DFT results

At the optPBE-vdW level, SrAu2Si2 (I4/mmm) (on the lattice of LaAu2Si2) shows a density of electronic states g(E) within roughly 0.2 eV on either side of the Fermi level of 0.298 states/eV per atom.

At the DFT (PBEsol) level, rhombohedral ordered Mg0.8Zn0.2O (R-3m, No. 166) shows a harmonic mean of the directional hole effective masses of 1.172 m₀, a modulus of rigidity (Hill average) of 107.8 GPa, a Hill-averaged Young's modulus of 265.8 GPa, a second-order elastic constant C11 of 327.8 GPa and a second-order elastic constant C12 of 90.09 GPa.